DFT results

monoclinic La8CoPdPt2 (P2/m) was studied in r²SCAN, where its minimum lanthanum–cobalt bond distance d_min equals 2.72 Å, its minimum lanthanum–platinum bond distance d_min equals 2.88 Å and its minimum lanthanum–palladium bond distance d_min equals 2.97 Å.
Within r²SCAN, orthorhombic Cu8Ag (Immm) is found to have a first-neighbor distance r(Cu–Cu) of 2.51 Å and a first-neighbor distance r(Ag–Ag) of 2.61 Å.
MgGa7 (Fm-3m) was studied in r²SCAN, where its first-neighbor distance r(Ga–Ga) equals 2.94 Å and its minimum magnesium–gallium bond distance d_min equals 2.94 Å.
rhombohedral Yb(OH)3 (R-3) was studied in r²SCAN, where its minimum oxygen–hydrogen bond distance d_min equals 0.98 Å and its minimum ytterbium–oxygen bond distance d_min equals 2.23 Å.
CaAuGa3 (I4mm) was studied in r²SCAN, where its minimum gold–gallium bond distance d_min equals 2.52 Å, its first-neighbor distance r(Ga–Ga) equals 2.61 Å and its minimum calcium–gold bond distance d_min equals 3.19 Å.
Within r2SCAN+rVV10, C16H17NO (Pc) is found to have a minimum hydrogen–nitrogen bond distance d_min of 1.02 Å, a minimum carbon–hydrogen bond distance d_min of 1.08 Å, a minimum carbon–oxygen bond distance d_min of 1.23 Å and a first-neighbor distance r(C–C) of 1.38 Å.
Within r²SCAN, WPt9Ga2 (P4/mmm) is found to have a minimum platinum–gallium bond distance d_min of 2.69 Å, a first-neighbor distance r(Pt–Pt) of 2.74 Å and a minimum tungsten–platinum bond distance d_min of 2.74 Å.
Within r²SCAN, monoclinic Hf4Ni2Al5 (P2/m) is found to have a first-neighbor distance r(Ni–Ni) of 2.50 Å, a minimum hafnium–nickel bond distance d_min of 2.58 Å, a minimum nickel–aluminum bond distance d_min of 2.58 Å and a first-neighbor distance r(Al–Al) of 2.69 Å.
Within r²SCAN, orthorhombic VIrPd2 (Amm2) is found to have a minimum vanadium–iridium bond distance d_min of 2.67 Å, a minimum vanadium–palladium bond distance d_min of 2.67 Å, a minimum iridium–palladium bond distance d_min of 2.69 Å and a first-neighbor distance r(Pd–Pd) of 2.69 Å.
Li2BaPtCl8 (P-1) was studied in r2SCAN+rVV10, where its minimum platinum–chlorine bond distance d_min equals 2.32 Å, its minimum lithium–chlorine bond distance d_min equals 2.34 Å and its minimum barium–chlorine bond distance d_min equals 3.09 Å.
Within r2SCAN+U, triclinic In3UI7 (P1) is found to have a minimum uranium–iodine bond distance d_min of 3.05 Å and a minimum indium–iodine bond distance d_min of 3.24 Å.
triclinic Li4Ge5O12 (P-1) was studied in r²SCAN, where its minimum germanium–oxygen bond distance d_min equals 1.73 Å and its minimum lithium–oxygen bond distance d_min equals 1.99 Å.
Within r2SCAN+rVV10, HfTeSe (P21/m) is found to have a minimum hafnium–selenium bond distance d_min of 2.66 Å and a minimum hafnium–tellurium bond distance d_min of 2.88 Å.
Within r²SCAN, Na2ZnO2 (P21/c) is found to have a minimum zinc–oxygen bond distance d_min of 1.91 Å and a minimum sodium–oxygen bond distance d_min of 2.29 Å.
cubic La6FeBi2 (Fm-3m) was studied in r2SCAN+rVV10, where its minimum lanthanum–iron bond distance d_min equals 2.60 Å and its minimum lanthanum–bismuth bond distance d_min equals 3.65 Å.
Within r²SCAN, trigonal ScMgPt2Ga2 (P-3m1) is found to have a minimum platinum–gallium bond distance d_min of 2.52 Å, a minimum magnesium–gallium bond distance d_min of 2.90 Å and a minimum scandium–platinum bond distance d_min of 2.95 Å.
Within r²SCAN, tetragonal KPdCl2F (P4/mmm) is found to have a minimum palladium–fluorine bond distance d_min of 2.12 Å, a minimum palladium–chlorine bond distance d_min of 2.48 Å and a minimum potassium–chlorine bond distance d_min of 3.27 Å.
monoclinic Cs3Au2O4 (C2) was studied in r²SCAN, where its minimum gold–oxygen bond distance d_min equals 1.95 Å and its minimum cesium–oxygen bond distance d_min equals 2.73 Å.
humboldtine (FeC2O4·2H2O) was studied in r2SCAN+U+rVV10, where its minimum hydrogen–oxygen bond distance d_min equals 0.98 Å, its minimum carbon–oxygen bond distance d_min equals 1.25 Å and its minimum iron–oxygen bond distance d_min equals 2.12 Å.
Within r²SCAN, Mg3Co2Ga7 (C2/c) is found to have a minimum cobalt–gallium bond distance d_min of 2.36 Å and a minimum magnesium–cobalt bond distance d_min of 2.62 Å.
Within r²SCAN, Mn5FeCo6 (Cmmm) is found to have a minimum iron–cobalt bond distance d_min of 2.44 Å and a minimum manganese–cobalt bond distance d_min of 2.45 Å.
tetragonal RhPt12Ga3 (P4/mmm) was studied in r²SCAN, where its minimum platinum–gallium bond distance d_min equals 2.74 Å, its first-neighbor distance r(Pt–Pt) equals 2.75 Å and its minimum rhodium–platinum bond distance d_min equals 2.77 Å.
Within r²SCAN, cubic CaYAgIn (F-43m) is found to have a minimum calcium–silver bond distance d_min of 3.22 Å, a minimum calcium–indium bond distance d_min of 3.22 Å and a minimum yttrium–silver bond distance d_min of 3.22 Å.
cubic NbVMoFe (F-43m) was studied in r²SCAN, where its minimum niobium–iron bond distance d_min equals 2.67 Å and its minimum vanadium–molybdenum bond distance d_min equals 2.67 Å.
Within r²SCAN, orthorhombic PrMgSn (Pnma) is found to have a minimum magnesium–tin bond distance d_min of 2.90 Å and a minimum praseodymium–tin bond distance d_min of 3.31 Å.
rhombohedral La2Ag15In2 (R-3m) was studied in r²SCAN, where its first-neighbor distance r(Ag–Ag) equals 2.78 Å, its first-neighbor distance r(In–In) equals 2.92 Å and its minimum lanthanum–silver bond distance d_min equals 3.37 Å.
Within r2SCAN+rVV10, rhombohedral TlLaTeSe (R3m) is found to have a minimum lanthanum–selenium bond distance d_min of 3.01 Å, a minimum lanthanum–tellurium bond distance d_min of 3.24 Å and a minimum thallium–tellurium bond distance d_min of 3.39 Å.
triclinic Na3V(SO4)3 (P-1) was studied in r2SCAN+U, where its minimum sulfur–oxygen bond distance d_min equals 1.45 Å, its minimum vanadium–oxygen bond distance d_min equals 1.96 Å and its minimum sodium–oxygen bond distance d_min equals 2.27 Å.
tetragonal LaYAg2Bi4 (P4mm) was studied in r2SCAN+rVV10, where its minimum silver–bismuth bond distance d_min equals 2.95 Å, its first-neighbor distance r(Bi–Bi) equals 3.19 Å, its minimum yttrium–bismuth bond distance d_min equals 3.27 Å and its minimum lanthanum–bismuth bond distance d_min equals 3.31 Å.
Within r2SCAN+rVV10, K3TlCl4 (I4/mmm) is found to have a minimum potassium–chlorine bond distance d_min of 3.08 Å and a minimum thallium–chlorine bond distance d_min of 3.13 Å.
Within r²SCAN, RbLaP4O12 (P21) is found to have a minimum phosphorus–oxygen bond distance d_min of 1.49 Å, a minimum lanthanum–oxygen bond distance d_min of 2.45 Å and a minimum rubidium–oxygen bond distance d_min of 2.88 Å.
tetragonal MnPt5Si (P4/mmm) was studied in r²SCAN, where its minimum platinum–silicon bond distance d_min equals 2.45 Å and its minimum manganese–platinum bond distance d_min equals 2.76 Å.